Formula & Symmetry & Theory & Result \\
\hline
RaZn2P2 & I4/mmm & r²SCAN & distance to the next valence band 0.05 eV \\
Pt2Ga2Al & P-3m1 & r²SCAN & unscreened plasma energy of free electrons 5.62 eV; least unscreened plasma energy over polarisations 4.79 eV; lowest plasmon 16.96 eV; sunlight absorbed by an opaque piece 46 %; daylight through a 10 nm film 30 %; width of hyperbolic range 0.00 eV \\